Calculated properties

| Compound | Symmetry | System | Functional | Heat-carrier mean free path (median) [nm] | Median heat-carrier speed [km s⁻¹] | Median τ of heat-carrying phonons [ps] |
|---|---|---|---|---|---|---|
| sillenite-type Bi$_{12}$SiO$_{20}$ | - | at 300 K | r²SCAN | 10 | 1.5 | 5.5 |
| Mn3GaVSe8 | R3m | at 300 K | r²SCAN | 50 | 2.2 | 19 |
| RbNa$_{2}$AuO$_{2}$ | #58 | at 300 K | r²SCAN | 11 | 1.7 | 6.9 |
| Ba2RhNbO6 | P63/mmc | at 600 K | r²SCAN | 16 | 2.8 | 5.8 |
| Li$_{8}$SnO$_{6}$ | #148 | at 300 K | r²SCAN | 29 | 4.5 | 5.6 |
| ScPSe$_{2}$S$_{2}$ | #2 | at 300 K | r2SCAN+rVV10 | 31 | 2.2 | 13 |
| YH$_{2}$Br | #164 | at 600 K | r2SCAN+rVV10 | 12 | 2.4 | 4.7 |
| Mn3AlTe6 | Pm | at 300 K | r2SCAN+rVV10 | 22 | 1.4 | 14 |
| AgGe$_{2}$As$_{3}$ | #9 | at 600 K | r²SCAN | 49 | 2.1 | 21 |
| orthorhombic CaBi$_{2}$Ta$_{2}$O$_{9}$ | - | at 300 K | r²SCAN | 1.8 | 1.8 | 1.4 |
| Cs$_{2}$La$_{2}$CeS$_{6}$ | #12 | at 300 K | r2SCAN+rVV10 | 12 | 2.0 | 7.4 |
| IrSiS | P21/c | at 600 K | r²SCAN | 91 | 3.0 | 28 |
| A15 V$_{3}$Ir | - | at 600 K | r²SCAN | 30 | 2.6 | 15 |
| CsTe2O6 | R-3m | at 300 K | r²SCAN | 11 | 2.5 | 4.4 |
| BaCaAg$_{2}$P$_{2}$ | #164 | at 300 K | r²SCAN | 15 | 1.9 | 7.5 |
| LaCrSeO6 | P-31c | at 600 K | r2SCAN+U | 7.4 | 2.7 | 3.0 |
| SrIn$_{2}$SnO$_{6}$ | #148 | at 600 K | r²SCAN | 25 | 3.2 | 7.0 |
| NiGa2GeO6 | C2/c | at 300 K | r2SCAN+U | 160 | 3.8 | 33 |
| Pr$_{3}$AsS$_{5}$Cl$_{2}$ | #9 | at 600 K | r²SCAN | 12 | 2.3 | 4.9 |
| monoclinic CoGe | - | at 600 K | r²SCAN | 10 | 2.8 | 2.7 |
| Ba$_{2}$Ag$_{2}$AsP | #187 | at 300 K | r2SCAN+rVV10 | 27 | 2.0 | 12 |
| Ti$_{6}$O | #163 | at 300 K | r²SCAN | 24 | 3.5 | 7.3 |
| Sc$_{2}$TeSe$_{2}$ | #71 | at 600 K | r2SCAN+rVV10 | 12 | 2.3 | 5.4 |
| HfZrS$_{6}$ | #6 | at 300 K | r2SCAN+rVV10 | 76 | 2.6 | 27 |
| Mn$_{2}$PdO$_{6}$ | #162 | at 600 K | r2SCAN+U+rVV10 | 45 | 4.6 | 9.6 |
| Sr$_{2}$SnO$_{2}$Se$_{2}$ | #12 | at 600 K | r²SCAN | 8.8 | 2.2 | 3.8 |
| AlVSbO6 | P42nm | at 300 K | r2SCAN+U | 82 | 4.5 | 19 |
| AgSnTeO$_{6}$ | #15 | at 600 K | r²SCAN | 18 | 2.5 | 7.5 |
| Ca$_{2}$MoN$_{3}$ | #2 | at 600 K | r²SCAN | 7.1 | 3.3 | 2.0 |
| MgNb$_{2}$O$_{6}$ | #14 | at 600 K | r²SCAN | 10 | 3.2 | 2.5 |
| CaLaAsSe | #160 | at 300 K | r2SCAN+rVV10 | 36 | 1.9 | 18 |
| Ti$_{2}$Pt$_{2}$AlSb | #122 | at 300 K | r²SCAN | 160 | 2.5 | 50 |